Relaxed structures from a DFT study of Be on Al's site next to Y on Al's site in AlN (P63mc)

They can include metastable forms, forms that only their symmetry keeps from distorting, and reference structures, such as a clean host or a free molecule. Many lattices were held, and may come from another functional. Learned potentials proposed many of the starting structures, and made any amorphous part.

A supercell with the defect (78 Al, 1 Be, 80 N and 1 Y atoms, net moment 1 μB), relaxed in HSE06:
160
Lattice="-12.4285 0 0 6.2142 -5.3817 9.9579 -1.5536 13.4542 0" pbc="T T T"
Al -9.267 1.931 0.02
Al -10.885 4.475 0.001
Al -7.735 4.522 0.009
Al -4.654 4.474 0.004
Al -1.547 4.455 0.005
Al -3.115 7.143 0.008
Al -12.428 7.169 0.002
Al -9.317 7.16 0.004
Al -6.205 7.182 0.005
Al -1.594 9.816 0.002
Al -4.665 9.864 0.002
Al -9.286 12.543 0.001
Al -6.22 12.562 0.004
Al -3.172 12.564 0
Be -12.529 1.881 0.07
N -7.773 -0.896 1.899
N -4.663 -0.893 1.9
N -1.554 -0.904 1.902
N -9.325 1.799 1.899
N -6.22 1.79 1.896
N -3.107 1.792 1.9
N 0.006 1.789 1.85
N -10.871 4.485 1.899
N -7.762 4.492 1.911
N -4.659 4.483 1.909
N -1.551 4.479 1.9
N -9.318 7.169 1.906
N -6.212 7.177 1.911
N -3.111 7.164 1.911
N 0 7.176 1.902
N -10.878 9.869 1.898
N -7.768 9.867 1.905
N -4.662 9.867 1.908
N -1.556 9.863 1.904
N -10.879 -0.887 2.079
Al -10.899 0.938 2.543
Al -7.771 0.895 2.495
Al -4.657 0.9 2.487
Al -1.531 0.906 2.459
Al -9.323 3.601 2.498
Al -6.212 3.583 2.489
Al -3.102 3.582 2.487
Al 0.003 3.563 2.462
Al -10.878 6.275 2.488
Al -7.763 6.286 2.506
Al -4.665 6.276 2.503
Al -1.55 6.27 2.487
Al -9.328 8.967 2.479
Al -6.214 8.969 2.496
Al -3.107 8.963 2.487
Al 0 8.97 2.493
Al -1.571 11.649 2.537
Al -10.867 11.653 2.531
Al -7.768 11.667 2.484
Al -4.663 11.667 2.488
N -9.305 -1.803 4.424
N -6.215 -1.779 4.375
N -3.109 -1.779 4.384
N -0.015 -1.804 4.425
N -7.772 0.899 4.394
N -4.662 0.901 4.389
N -1.547 0.903 4.378
N 1.553 0.921 4.428
N -9.323 3.59 4.39
N -6.215 3.583 4.385
N -3.106 3.589 4.387
N 0 3.59 4.38
N -7.763 6.287 4.417
N -4.673 6.284 4.416
N -1.554 6.277 4.386
N 1.551 6.278 4.386
N -9.331 8.969 4.37
N -6.214 8.973 4.41
N -3.103 8.969 4.383
N 0.001 8.973 4.396
Al -7.792 9.883 4.94
Al -7.762 -0.893 4.995
Al -4.665 -0.892 4.978
Al -1.556 -0.882 4.981
Al 1.555 -0.895 4.966
Al -9.318 1.8 4.997
Al -6.215 1.792 4.981
Al -3.103 1.792 4.971
Al -0.007 1.806 4.99
Al -7.767 4.476 4.97
Al -4.661 4.474 4.972
Al -1.551 4.484 4.973
Al 1.549 4.485 4.977
Al -9.335 7.186 4.974
Al -6.217 7.185 5.014
Al -3.101 7.178 4.969
Al -0.002 7.176 4.976
Al -4.644 9.885 4.951
Al -1.553 9.861 4.994
Al 1.557 9.86 4.998
N -6.252 -3.558 6.815
N -3.081 -3.552 6.844
N 0.002 -3.59 6.894
N 3.112 -3.592 6.896
N -7.764 -0.893 6.892
N -4.665 -0.899 6.88
N -1.543 -0.879 6.878
N 1.556 -0.897 6.877
N -6.215 1.791 6.882
N -3.107 1.79 6.875
N 0.001 1.803 6.888
N 3.111 1.789 6.891
N -7.772 4.464 6.86
N -4.664 4.471 6.865
N -1.556 4.486 6.879
N 1.555 4.487 6.88
N -9.344 7.195 6.864
N -3.097 7.187 6.863
N -0.005 7.179 6.874
N -6.225 7.214 6.987
Al -6.233 9.091 7.341
Al -7.836 6.245 7.433
Al -4.618 6.256 7.447
Al -6.22 -1.801 7.489
Al -3.094 -1.761 7.458
Al 0.005 -1.788 7.464
Al 3.107 -1.794 7.469
Al -7.766 0.893 7.48
Al -4.662 0.896 7.47
Al -1.549 0.908 7.473
Al 1.552 0.893 7.468
Al -6.217 3.583 7.467
Al -3.105 3.58 7.469
Al 0 3.593 7.474
Al 3.099 3.578 7.476
Al -1.55 6.281 7.465
Al 1.543 6.284 7.468
Al -3.111 8.976 7.459
Al 0.005 8.969 7.476
Al 3.123 8.984 7.506
N -4.738 -3.995 9.249
N -4.525 6.201 9.316
N 4.459 6.157 9.299
N -1.589 -4.48 9.37
N 1.56 -4.482 9.375
N 4.727 -4.471 9.401
N -6.204 -1.835 9.38
N 0.003 -1.795 9.371
N 3.109 -1.8 9.37
N -3.07 -1.713 9.358
N -4.663 0.894 9.371
N -1.539 0.913 9.372
N 1.547 0.881 9.372
N 4.665 0.879 9.38
N 3.079 3.54 9.376
N -6.221 3.585 9.369
N -3.094 3.56 9.37
N 0 3.588 9.373
N -1.534 6.278 9.366
N 1.513 6.275 9.366
Y -6.29 7.353 9.852
Al 0.006 -3.587 9.955
Al 3.146 -3.595 9.956
Al -4.642 4.458 9.955
Al -1.552 4.481 9.957
